Simulation summary

1. sphalerite (ZnS), uniaxial [111] strain of +2.4%: HSE calculated Eg (direct) 3.020 eV; vs experiment: unstrained ZnS (sphalerite, F-43m): band gap 3.6 eV (at Γ)
2. In3GaSb2As2 (space group R3m): GGA-PBE calculated band gap 0.00 eV
3. hexagonal ZrHfN2 (space group P-6m2), biaxially strained by +2.4% in the (0001) plane: LAK density of states N(E) averaged over approximately EF ± 0.2 eV 0.241 states/eV per atom, strain energy 25.51 meV per atom, mean in-plane stress σ∥ (positive = tensile) 13.81 GPa
4. rhombohedral CoMn (space group R-3m), uniaxial [11-20] strain of -1%: GGA-PBE c-axis lattice parameter 12.13 Å, volumetric mass density 9.034 g/cm^3, mean NN distance 2.428 Å, minimum first-shell distance around Co 2.428 Å, distance from Co to its farthest first-shell neighbor 2.466 Å, strain averaged over the two transverse directions 0.256 %
5. trigonal Bi2Li5Na (space group P3m1), using the NaLi5Sb2 cell parameters: GW (G₀W₀@PBE) calculated band gap 0.94 eV
6. B1 LiCl, (110) in-plane biaxial strain of +4.5%, no out-of-plane cell relaxation: GGA-PBEsol lowest Γ-point phonon frequency excluding acoustic modes (imaginary reported as negative) 109.9 cm-1, average electronic part of the relative permittivity 2.964, direction-averaged n(0) 1.722; vs experiment: unstrained LiCl (Fm-3m): refractive index 1.662 (at 589 nm, 298 K); unstrained LiCl (NaCl structure, Fm-3m): electronic permittivity 2.75 (290 K)
7. GaInSe2, 2D slab: GGA-PBE (remark: doubtful) ionization energy 5.84 eV
8. hexagonal B2NP (space group P-6m2): GFN1-xTB (tight binding) (remark: doubtful: it relaxed to a cell whose proportions differ from the given one's by over 8%) modulus of rigidity (Hill average) 18.23 GPa, polycrystalline Young's modulus (Hill) 51.77 GPa, elastic modulus C11 402.9 GPa, elastic modulus C12 391.8 GPa, elastic modulus C13 11.99 GPa, elastic modulus C33 30.37 GPa